Q: What does SevenNet-0 (machine-learned potential) give for TiTaAl2 (space group Pmmm) (at 6 GPa)?
A: The lowest optical phonon frequency at Γ (imaginary shown as negative) is 89.71 1/cm.

Q: What does DFT (PBEsol) give for monoclinic Ge3TiO8 (space group No. 10)?
A: The theoretical smallest valence-to-conduction band gap at the same k-point is 1.279 eV.